wurtzite AlN co-doped with Ca (25% of cation sites) and Sn (25% of cation sites), fully relaxed, single Al24Ca12Sn12N48 SQS by r2SCAN -> static permittivity perpendicular to c (at fixed strain) 10.36, static permittivity along c (at fixed strain) 12.13